formula; space group; case; functional; result
TiGeO4; #216; -; DFT (r2SCAN); lowest optical phonon at the zone centre (negative if imaginary) -49.15 cm⁻¹
tetragonal AuCsCl3 perovskite; -; -; DFT (PBEsol); lowest optical phonon at the zone centre (negative if imaginary) 37.61 cm⁻¹
Hf3Zr; Pmm2; -; PET-OMat-S (machine-learned potential); lowest optical phonon at the zone centre (negative if imaginary) 68.65 cm⁻¹
Ta2Si3C5; #160; -; MACE-MPA-0 (machine-learned potential); lowest optical phonon at the zone centre (negative if imaginary) 38.64 cm⁻¹
Hf4SO7; #1; -; SevenNet-l3i5 (machine-learned potential); lowest optical phonon at the zone centre (negative if imaginary) 78.68 cm⁻¹
AlGaInP3; #44; -; PET-OMAD-S (machine-learned potential); lowest optical phonon at the zone centre (negative if imaginary) 67.72 cm⁻¹
spinel Ga2CdO4; -; -1% biaxial strain in the (001) plane; DFT (PBEsol); "lowest optical phonon at the zone centre (negative if imaginary) 128.2 cm⁻¹; mean electronic relative permittivity 4.572; long-wavelength refractive index (mean over directions) 2.138"
matlockite-type CaFI; #129; -; DFT (PBEsol); "lowest optical phonon at the zone centre (negative if imaginary) 54.10 cm⁻¹; mean electronic relative permittivity 3.857; long-wavelength refractive index (mean over directions) 1.964; birefringence (extraordinary less ordinary index) -0.157"